compound  system  functional  remark  harmonic wavenumber [cm-1]
α-cristobalite SiO2(101) with 4.9 single silanols per nm²  band of the C-C stretch of CH3 bonded to C (mixed with the rock of CH3 bonded to C; the 2nd highest in wavenumber of 3 such; one mode per cell) at the reacting site after the step O-H* + Mo(NtBu)2(NMe2)2 → O-Mo(NtBu)2(NMe2)* + HNMe2, 1.6 nm² cell  rev-vdW-DF2  such values missed their lab check in r2SCAN+rVV10; the product may have lower forms  897